With rSCAN, we obtain for Te on the P site (Te_{P}) in Al₄PAs₂Sb (P4̄2m) (1/4 substitution) (remark: doubtful: it includes the strain energy of another functional's geometry) a substitution energy of 1.25 eV.

With DFT (PBE), we obtain for Zr on the Hf site (Zr_{Hf}) (site 3 of 4) in Hf₄S₂Se₃Te₃ (P3m1) (1/12 substitution) (remark: doubtful: it includes the strain energy of another functional's geometry) a substitution energy of -0.07 eV.

With PET-MAD-S 1.6 (machine-learned potential), we obtain for In on the Ge site (In_{Ge}) in antifluorite dimagnesium germanide (Fm3̄m) (1/16 substitution) a substitution energy of 1.13 eV.

With DFT-LDA, we obtain for O on the N site (O_{N}) in Ti₂MoCN₂ (P6̄m2) (1/8 substitution) (remark: doubtful: it includes the strain energy of another functional's geometry) a substitution energy of -1.06 eV.

With DFT (PBEsol), we obtain for W on the Nb site (W_{Nb}) (site 1 of 2) in TaNbSi₄ (P2) (1/6 substitution) a substitution energy of 0.86 eV.

Calculations on Ga on the Si site (Ga_{Si}) in α-cristobalite silicon(IV) oxide (1/8 substitution) with DFT (PBEsol) yield a substitution energy of 5.78 eV.

Calculations on P on the S site (P_{S}) (site 3 of 3) in Hf₂S₃Se (P3m1) (1/12 substitution) with PBE+D3(BJ) (remark: doubtful) yield a substitution energy of 2.50 eV.

With SevenNet-l3i5 (machine-learned potential), we obtain for Al on the Ge site (Al_{Ge}) (site 1 of 2) in SnZrGe₂Si₂N₈ (Pm) (1/6 substitution) a substitution energy of -1.67 eV.

Calculations on Bi substituting for Sn (next to 4 Ge) in Sn2GeSi (P3m1) (1 in 16) with r2SCAN+SOC (remark: doubtful: it includes the strain energy of another functional's geometry) yield a substitution energy of 0.97 eV.

With LAK, we obtain for Ge at a substitutional site (Ge_{Si}) in diamond cubic elemental silicon (1/54 substitution) (remark: doubtful: it includes the strain energy of another functional's geometry) a substitution energy of 0.10 eV.

With PW91, we obtain for Cd on the Zn site (Cd_{Zn}) in ZnSnPAs (Pmm2) (1/8 substitution) (remark: doubtful: it includes the strain energy of another functional's geometry) a substitution energy of 0.41 eV.

Calculations on Bi substituting for Sn in Sn2CSi (P-4m2) (1 in 16) with DFT-LDA yield a substitution energy of 1.28 eV.

Calculations on Zr on the Ta site (Zr_{Ta}) (12-fold site) in Ta₃B₄ (Immm) (1/15 substitution) with PET-OMat-S (machine-learned potential) yield a substitution energy of -0.85 eV.

With r2SCAN meta-GGA, we obtain for Ga on the Si site (Ga_{Si}) (site 5 of 5) in SnGeSi₁₄ (P4̄2m) (1/28 substitution) (remark: doubtful: it includes the strain energy of another functional's geometry) a substitution energy of 0.54 eV.

With DFT-LDA, we obtain for Mo on the Ta site (Mo_{Ta}) in Au₃TaS₂Te₂ (Cmm2) (-0.8% biaxial strain in the (010) plane (indexed on the ordered cell), 1 in 4) (remark: doubtful) a substitution energy of 1.98 eV.

Calculations on K on the Ba site (K_{Ba}) in Ba₂ZnTeO₆ (I4/mmm) (1/6 substitution) with DFT (PBEsol) yield a substitution energy of 4.49 eV.

With PET-OMat-S (machine-learned potential), we obtain for Zn on the Ga site (Zn_{Ga}) in CGSe (P3m1) (1/9 substitution) a substitution energy of -0.55 eV.

With DFT-LDA, we obtain for Mg on the Al site (Mg_{Al}) (site 2 of 6) in Al₃PAs₂ (Cm) (1/18 substitution) (remark: doubtful: it includes the strain energy of another functional's geometry) a substitution energy of 1.10 eV.

With PBE+D3(BJ), we obtain for Ce on the Si site (Ce_{Si}) (site 2 of 2) in α-trisilicon tetranitride (P31c) (1/12 substitution) (remark: doubtful: it includes the strain energy of another functional's geometry) a substitution energy of 2.39 eV.

Calculations on Cd on the In site (Cd_{In}) (site 2 of 5) in In₅Al₃P₄As₄ (P1) (1/10 substitution) with r2SCAN meta-GGA yield a substitution energy of 0.96 eV.

With MACE-MPA-0 (machine-learned potential), we obtain for N on the O site (N_{O}) (site 6 of 8) in HfZr₂TiO₈ (Pm) (1/16 substitution) a substitution energy of 5.10 eV.

With DFT (PBEsol), we obtain for Al on the Ge site (Al_{Ge}) (4-fold site) in spinel trigermanium tetranitride (1/12 substitution) (remark: doubtful: it includes the strain energy of another functional's geometry) a substitution energy of -0.79 eV.

Calculations on Ga on the Ge site (Ga_{Ge}) in monoclinic indium digermanate (1/6 substitution) with DFT (PBE) (remark: doubtful: it includes the strain energy of another functional's geometry) yield a substitution energy of 1.58 eV.

With optB88-vdW, we obtain for Ge on the Al site (Ge_{Al}) (site 4 of 4) in Al₄P₃Sb (R3m) (1/16 substitution) (remark: doubtful: it includes the strain energy of another functional's geometry) a substitution energy of 2.07 eV.